gaseous Mo(SiH2I)I3 / ωB97M-V//ωB97X-D3(BJ) / GS spin multiplicity 3